| Compound | Space group | System | Method | Result |
|---|---|---|---|---|
| TaTe4 | P4/mcc | -3.6% (001) biaxial strain | r²SCAN | half-trace of the in-plane stress tensor (compression negative) -4.294 GPa |
| Cd2ZnF6 | P-3m1 | - | LDA | bulk elastic modulus 134 GPa |